First-principles data

orthorhombic HfZn2Ge2 (Cmcm)
functional: r²SCAN
mean imaginary part of the interband dielectric function from 800 to 2500 nm: 44

orthorhombic Y3RhIr2ZnIn2 (Amm2)
functional: r²SCAN
n(Y 4d) per atom summed over filled states: 2.1
mean energy of the filled yttrium 4d states measured from the Fermi level: -2.62 eV
n(Rh 4d) per atom summed over filled states: 8.6
mean energy of the filled rhodium 4d states measured from the Fermi level: -2.27 eV
n(Ir 5d) per atom summed over filled states: 8.2
mean energy of the filled iridium 5d states measured from the Fermi level: -2.39 eV

tetragonal CrZrSbO6 (P4_2nm), Mössbauer hyperfine parameters of 121Sb
functional: r²SCAN
isomer shift (IS) at the Sb site relative to InSb: 8.12 mm/s
eQV_zz(Sb): 2.01 mm/s
EFG tensor eigenvalue V_zz for Sb: -4.59 ×10²¹ V/m²
electric field gradient asymmetry η at the antimony nucleus: 0.08

hexagonal Hf4AlGeC2 (P-6m2)
functional: r²SCAN
PDOS(E_F) of hafnium 5d orbitals per eV per atom of Hf: 0.52
PDOS(E_F) of aluminum 3p orbitals per eV per atom of Al: 0.16
PDOS(E_F) of germanium 4s orbitals per eV per atom of Ge: 0.021
PDOS(E_F) of germanium 4p orbitals per eV per atom of Ge: 0.27
PDOS(E_F) of carbon 2p orbitals per eV per atom of C: 0.050

tetragonal Ti2Mn5FeB2 (P4/mbm)
functional: r²SCAN
Ti atomic magnetic moment μ(Ti): -0.90 Bohr magnetons
Fe atomic magnetic moment μ(Fe): 2.56 Bohr magnetons
B atomic magnetic moment μ(B): -0.19 Bohr magnetons

Nb4C2AsS (P-6m2)
functional: r²SCAN
mean net atomic charge of Nb from Bader analysis: 1.54 e
mean net atomic charge of C from Bader analysis: -1.87 e
mean net atomic charge of As from Bader analysis: -1.13 e
mean net atomic charge of S from Bader analysis: -1.26 e

triclinic Pd3AuGa (P-1)
functional: r²SCAN
mean Pd Bader volume: 15.8 Å^3
mean Au Bader volume: 18.2 Å^3
mean Ga Bader volume: 11.3 Å^3

rhombohedral Y3Ni8Cu (R3m)
functional: r²SCAN
plasma energy: 2.74 eV
root-mean-square Fermi velocity: 2.48 ×10⁵ m/s
figure of merit ρ_0λ: 17.7 ×10⁻¹⁶ Ω m²
lowest plasma frequency ω_p: 2.59 eV
largest principal plasma frequency: 2.81 eV
ρλ along the most favorable axis: 16.7 ×10⁻¹⁶ Ω m²

ZnGa7 (Fm-3m)
functional: r²SCAN
ε_2 at 0.5 eV excluding the intraband (Drude) term: 139
ε_2 at 0.75 eV excluding the intraband (Drude) term: 119
ε_2 at 1 eV excluding the intraband (Drude) term: 80
ε_2 at 1.25 eV excluding the intraband (Drude) term: 88
ε_2 at 1.5 eV excluding the intraband (Drude) term: 46
ε_2 at 2 eV excluding the intraband (Drude) term: 15

tetragonal CaLa2P2 (P4/mbm)
functional: r2SCAN+rVV10
cell volume per atom: 25.9 Å³ per atom

PdAlPaO6 (P312)
functional: r²SCAN
electron DOS effective mass: 13 m₀
effective density of states in the conduction band at 300 K: 1.2e+21 per cm³
energy separation between the two lowest conduction bands: 0.05 eV
effective mass of holes: 3.1 m₀
effective hole mass for density of states calculations: 5.9 m₀
valence-band effective DOS at 300 K: 3.6e+20 per cm³

trigonal IrGe4 (P3_121)
functional: r²SCAN
mean Ir Bader volume: 20.2 Å^3
mean Ge Bader volume: 16.8 Å^3